Calculated properties

DFT (r2SCAN) gives CuAuAl2S4 [I-4] an a-axis lattice constant of 5.442 Å, a lattice parameter c of 10.56 Å, a density ρ of 4.701 g/cc and an average nearest-neighbor distance of 2.299 Å.

hybrid DFT (HSE06) predicts that GaIn2Y2N5 [R-3m, No. 166] (-2.25% biaxial strain in the (10-10) plane) has an a-axis lattice constant of 3.364 Å, a lattice parameter c of 38.55 Å, a density ρ of 7.382 g/cc, an average nearest-neighbor distance of 2.260 Å, a shortest N nearest-neighbour distance of 2.163 Å and a maximum distance from N to its first-shell neighbors of 2.387 Å.

DFT (r2SCAN) predicts that IrRb4O4 [C2/m, No. 12] has an a-axis lattice constant of 9.689 Å, a unit cell dimension b of 6.519 Å, a lattice parameter c of 6.379 Å, a density ρ of 5.146 g/cc, an average nearest-neighbor distance of 2.323 Å and a cell angle beta (conventional cell) of 106.7 °.

DFT (r2SCAN) predicts that NiIr5 [P4/mmm, No. 123] (-2% biaxial strain in the (110) plane) has an a-axis lattice constant of 2.705 Å, a lattice parameter c of 10.90 Å, a density ρ of 21.24 g/cc, an average nearest-neighbor distance of 2.588 Å, a shortest Ni nearest-neighbour distance of 2.518 Å and a maximum distance from Ni to its first-shell neighbors of 2.705 Å.

rVV10 gives TiS2 [Cm] an a-axis lattice constant of 5.841 Å, a unit cell dimension b of 3.372 Å, a lattice parameter c of 6.271 Å, a density ρ of 3.163 g/cc, an average nearest-neighbor distance of 2.460 Å and a mean nearest-neighbour (NN) distance of sulfur for a coordination number of 3 of 2.464 Å. Measurements on TiS2 (P-3m1) find a density of 3.22 g/cm³ (approximate).

DFT (r2SCAN) gives Sn3PbTe4 [Cmmm, No. 65] an a-axis lattice constant of 9.078 Å, a unit cell dimension b of 12.84 Å, a lattice parameter c of 4.535 Å, a density ρ of 6.747 g/cc, an average nearest-neighbor distance of 3.192 Å and a mean nearest-neighbour (NN) distance of tellurium for a coordination number of 6 of 3.209 Å.

r2SCAN+D3(BJ) predicts that SnZrSe2Te2 [C2/m, No. 12] has an a-axis lattice constant of 6.752 Å, a unit cell dimension b of 3.899 Å, a lattice parameter c of 12.92 Å, a density ρ of 6.082 g/cc, an average nearest-neighbor distance of 2.812 Å and a mean nearest-neighbour (NN) distance of zirconium for a coordination number of 6 of 2.888 Å.

DFT (r2SCAN) predicts that InHgBi2As2 [Pm] has an a-axis lattice constant of 5.588 Å, a unit cell dimension b of 4.118 Å, a lattice parameter c of 7.155 Å, a density ρ of 8.907 g/cc, an average nearest-neighbor distance of 2.882 Å and a cell angle beta (conventional cell) of 90.73 °.

r2SCAN+rVV10 predicts that SnSc4Te7 [P-3m1] has an a-axis lattice constant of 4.180 Å, a lattice parameter c of 24.12 Å, a density ρ of 5.422 g/cc and an average nearest-neighbor distance of 2.919 Å.

DFT (r2SCAN) predicts that Sn3CdPb2Se6 [C2/m, No. 12] has an a-axis lattice constant of 18.59 Å, a unit cell dimension b of 4.289 Å, a lattice parameter c of 8.577 Å, a density ρ of 6.779 g/cc, an average nearest-neighbor distance of 2.868 Å and a cell angle beta (conventional cell) of 103.6 °.

hybrid DFT (HSE06) gives Pb2OFI [Cmme, No. 67] an a-axis lattice constant of 5.932 Å, a unit cell dimension b of 13.74 Å, a lattice parameter c of 5.969 Å, a density ρ of 7.871 g/cc, an average nearest-neighbor distance of 2.613 Å and a mean nearest-neighbour (NN) distance of iodine for a coordination number of 20 of 3.931 Å.

r2SCAN+D3(BJ) gives CaOBr [C2/m] an a-axis lattice constant of 6.294 Å, a unit cell dimension b of 4.433 Å, a lattice parameter c of 9.264 Å, a density ρ of 3.513 g/cc, an average nearest-neighbor distance of 2.240 Å and a mean nearest-neighbour (NN) distance of bromine for a coordination number of 3 of 2.861 Å.

hybrid DFT (HSE06) predicts that AlGa4Sb5 [I-4, No. 82] has an a-axis lattice constant of 9.717 Å, a lattice parameter c of 6.146 Å, a density ρ of 5.235 g/cc and an average nearest-neighbor distance of 2.660 Å.

DFT (r2SCAN) gives KGeSb [P3m1, No. 156] an a-axis lattice constant of 4.162 Å, a lattice parameter c of 6.386 Å, a density ρ of 4.047 g/cc and an average nearest-neighbor distance of 2.954 Å.

DFT (r2SCAN) gives Mg4Hg2SeTe5 [P3m1, No. 156] (+0.8% uniaxial strain along [11-20]) an a-axis lattice constant of 4.552 Å, a lattice parameter c of 22.18 Å, a density ρ of 5.039 g/cc, an average nearest-neighbor distance of 2.756 Å, a shortest Te nearest-neighbour distance of 2.785 Å and a maximum distance from Te to its first-shell neighbors of 2.845 Å.

hybrid DFT (HSE06) gives SnPb3O6 [R-3, No. 148] (at 3 GPa) an a-axis lattice constant of 5.865 Å, a lattice parameter c of 14.05 Å, a density ρ of 9.957 g/cc, an average nearest-neighbor distance of 2.158 Å, a shortest Pb nearest-neighbour distance of 2.150 Å and a maximum distance from Pb to its first-shell neighbors of 2.656 Å.